First-principles data

- InGaZnO4 (indium gallium zinc oxide), O recoil, layered, Ga/Zn-ordered structure, axes b < a < c, bonded to 2 Ga and 2 Zn, 182-atom cell at 0 K, kicked about 3° off [-100], 58° from pointing at a bonded neighbour, on a line that passes 0.5 Å from the Ga atom 3.9 Å ahead, one trajectory after a recoil of 24.8 eV: r2SCAN molecular dynamics (remark: may be off, as a trajectory didn't conserve energy well) excess potential energy over the defect-free crystal at t = 27.81 fs 10.47 eV, excess potential energy over the defect-free crystal at t = 41.12 fs 12.16 eV, excess potential energy over the defect-free crystal at t = 62.54 fs 14.51 eV, excess potential energy over the defect-free crystal at t = 94.19 fs 16.88 eV, excess potential energy over the defect-free crystal at t = 138.45 fs 15.03 eV, excess potential energy over the defect-free crystal at t = 207.8 fs 15.19 eV
- *AlH(CH3)2F → *Al(CH3)2F + *H on the Al/Ru-terminated RuAl(110) facet: optB88-vdW//rev-vdW-DF2 (remark: the same calculation in rev-vdW-DF2 missed its lab check; the saddle has no imaginary mode on a rigid slab; the saddle is mainly another motion than the bond's breaking) reaction barrier measured from the adsorbed reactant 0.02 eV
- wurtzite gallium mononitride (P63mc), Hg-on-Ga substitution, charge +1, spin 1, about Cs symmetry, nucleus: Ga with 4 N at 1.93 to 1.96 Å, 3.92 Å from the atom with the most spin, mean of 2 alike: HSE06 ⁶⁹Ga quadrupole coupling constant -9.47 MHz, η 0.82, integrated spin magnetization in the atom's Voronoi volume 0.001 electrons, atomic s spin population ρ_s (PAW sphere) -0.002 electrons, N_d↑ − N_d↓ in the atom's PAW sphere 0.004 electrons
- a shorted capacitor of polar (Pca21) HfO2 (001) between Mo(110) electrodes, 8 cation planes thick, bcc Mo strained to fit the film, abrupt single-domain model, polarization counted from cubic fluorite, with 1/2 O added and 1/2 H added for each outermost cation at its top interface, polarized away from the top interface, planes counted from the interface that the polarization points away from: r2SCAN+rVV10 (remark: not checked against measurements) local density of states at the Fermi energy in cation plane 1 0.024 per eV per cation, local density of states at the Fermi energy in cation plane 2 0.0015 per eV per cation, local density of states at the Fermi energy in cation plane 3 9.2e-05 per eV per cation, local density of states at the Fermi energy in cation plane 4 9.4e-06 per eV per cation, local density of states at the Fermi energy in cation plane 5 3.6e-05 per eV per cation, local density of states at the Fermi energy in cation plane 6 0.00051 per eV per cation